| compound | symmetry | case | functional | result |
|---|---|---|---|---|
| ST12 Ge | - | +0.75% uniaxial strain parallel to [110] | DFT (PBE) | mean transverse strain -0.199 % |
| orthorhombic NbWS<sub>3</sub>Te | Pmm2 | - | DFT-LDA | density of states within about 0.4 eV of the Fermi level 0.452 states/eV per atom |
| CuPt-type InGaAs<sub>2</sub> | - | -1.5% biaxial strain parallel to (0001) | PET-OMAD-S (machine-learned potential) | volume 25.0 Å³ per atom |
| MnFeGa2F10 | C2/m | +3% biaxial strain in the (001) plane, other dimensions held | DFT (PBE) | largest spin moment on one atom 4.111 μB; mean in-plane stress, positive in tension 5.361 GPa |